Calculated properties

compound; system; functional; remark; lower limit of log10 of the uptake rate on oxidised Co over that on SiO2 at 150 °C; lower limit of log10 of the uptake rate on oxidised Co over that on SiO2 at 250 °C; lower limit of log10 of the uptake rate on oxidised Co over that on SiO2 at 350 °C; upper limit of lg(R_Co,ox/R_SiO2) at T = 150 °C; upper limit of lg(R_Co,ox/R_SiO2) at T = 250 °C; upper limit of lg(R_Co,ox/R_SiO2) at T = 350 °C
wurtzite CoO(0001) with 5.7 bridging OH per nm² (a model of cobalt's native oxide) versus amorphous SiO2 with 4.1 OH per nm²; initial uptake of tricarbonyl(trimethylenemethane)ruthenium with no inhibitor, precursor supplied at 10 Pa; transition-state theory on r²SCAN+rVV10 (no better than guessing on published processes); "this method missed its lab check on sticking probabilities; first steps on ideal surfaces, not a film's selectivity; one patch of a glass that a learned potential made; the limits are for a further step that takes 1 s or no time; the reference surface relaxed to a lower form; the slab has a lower form; this approach missed its lab check on selectivity; uptake on oxidised Co is rough"; -3.9; -4.3; -2.9; -0.3; 1.4; 3.4